A sheet of WMo2S6 (Cm) (1 layer) was studied in PW91, where its electron affinity equals 4.09 eV.
t-hafnium dioxide(1 0 0) surface (film thickness 9.0 Å) was studied in PBEsol, where its electron affinity equals 1.95 eV. Experimentally, HfO2 (phase not stated) has an electron affinity of 2.7 eV.
Within HSE06@PBE, the (001) surface of GeSiO4 (P21/c) (4.7 Å film) is found to have an electron affinity of 5.55 eV.
Within WC, a (010) thin film of LaBO$_{3}$ (lanthanum orthoborate) (~8 Å thick, outermost O replaced by S) is found to have an electron affinity of 3.03 eV.
The (010) surface of HfZrO4 (P21/m) (7.2 Å film) was studied in HSE06@PBE, where its electron affinity equals 1.73 eV.
Within r2SCAN, a bismuth substitutional on tungsten in a sheet of WSeTe (on 1 of 12 sublattice sites) is found to have an electron affinity of 4.59 eV.
Within optB88-vdW, Al$_{2}$AsSb(11$\bar{2}$0) surface (R3m, rhombohedral) (film thickness 8.4 Å) is found to have an electron affinity of 4.33 eV.
Within r²SCAN+rVV10, a 2D form of PbBr$_{2}$ (lead dibromide) (P6$_{3}$mc, hexagonal) (1 layer thick) is found to have an electron affinity of 4.06 eV.
Within HSEsol, a sheet of TlGaSeTe (R3m) (2 layers) (remark: doubtful) is found to have an electron affinity of 3.73 eV.
Within PBEsol, ZnCdBeSe$_{3}$(11$\bar{2}$0) surface (P3m1, trigonal) (film thickness 7.9 Å) is found to have an electron affinity of 3.84 eV.
A sheet of GeSb2Se2Te2 (R3m) (1 layer) was studied in rev-vdW-DF2 (remark: doubtful), where its electron affinity equals 5.09 eV.
The (100) surface of Ge2Si5C (I-4) (13.2 Å film) was studied in PBE, where its electron affinity equals 4.42 eV.
A (11$\bar{2}$0) thin film of BeSiP$_{2}$ (~11 Å thick, indexed on the ordered crystal's axes, outermost P replaced by As) was studied in PBEsol+D3, where its electron affinity equals 4.96 eV.
Within PBE, SnGe$_{3}$(11$\bar{2}$0) surface (P3m1, trigonal) (hydrogen-terminated film, 8.4 Å thick) is found to have an electron affinity of 3.68 eV.
MgPbSeTe(11$\bar{2}$0) surface (R3m, rhombohedral) (film thickness 8.5 Å) was studied in r2SCAN, where its electron affinity equals 3.38 eV.
Within PBE, CdSn$_{2}$SeTe$_{2}$(0 1 0) surface (P2$_{1}$/m, monoclinic) (film thickness 4.4 Å) is found to have an electron affinity of 4.07 eV.
Within PBE, Pb₃SSeTe(112̄0) surface (P3m1) (6.5 Å film) is found to have an electron affinity of 3.93 eV.
Within PBE, AlGaN$_{2}$(11$\bar{2}$0) surface (P3m1, trigonal) (film thickness 4.8 Å) is found to have an electron affinity of 3.91 eV.
The (100) surface of BAl2As2Sb (Imm2) (7.8 Å film) was studied in PBEsol, where its electron affinity equals 4.58 eV.
Within LDA, the (11-20) surface of PbAl2HfO6 (P-3m1) (5.2 Å film) is found to have an electron affinity of 3.08 eV.
LaSi$_{2}$TaO$_{8}$(1 0 0) surface (I$\bar{4}$m2, tetragonal) (film thickness 6.9 Å) was studied in PBE, where its electron affinity equals 3.98 eV.
Within PBEsol, zinc-blende cadmium(II) sulfide(1 1 0) surface (F$\bar{4}$3m, cubic) (film thickness 6.2 Å) is found to have an electron affinity of 4.12 eV. Experiment gives CdS (P63mc) an electron affinity of 4.5 eV (approximate value).
wurtzite magnesium telluride(10$\bar{1}$0) surface (P6$_{3}$mc, hexagonal) (film thickness 4.0 Å) was studied in PBE, where its electron affinity equals 2.97 eV.
Within LDA, SnSiO$_{4}$(0 1 0) surface (Cmmm, orthorhombic) (film thickness 12.9 Å) is found to have an electron affinity of 6.11 eV.
GaAlSc$_{4}$N$_{6}$(0 1 0) surface (C2/m, monoclinic) (film thickness 9.2 Å) was studied in PBEsol, where its electron affinity equals 2.46 eV.
Sc$_{3}$Li$_{2}$NaN$_{3}$Cl$_{3}$(0 1 0) surface (Cm, monoclinic) (film thickness 15.0 Å) was studied in r2SCAN, where its electron affinity equals 1.85 eV.
β-AlGaO$_{3}$(1 0 0) surface (C2/m, monoclinic) (film thickness 17.9 Å) was studied in r2SCAN, where its electron affinity equals 3.28 eV.
A (110) thin film of CdGeAs$_{2}$ (cadmium germanium diarsenide) (slab thickness of about 8 Å, surface indexed in the ordered cell) was studied in PBEsol, where its electron affinity equals 4.42 eV.
Within PBE+D3(BJ), a sheet of SnS2 is found to have an electron affinity of 5.01 eV.
Within HSE06, the (110) surface of zinc-blende BP (F-43m) (9.6 Å film) is found to have an electron affinity of 4.75 eV.
AlGaP$_{2}$(11$\bar{2}$0) surface (P3m1, trigonal) (film thickness 5.8 Å) was studied in HSE06@PBE, where its electron affinity equals 4.27 eV.
Within PBEsol, GaInO$_{3}$(0001) surface (R$\bar{3}$, rhombohedral) (film thickness 14.1 Å) is found to have an electron affinity of 4.46 eV.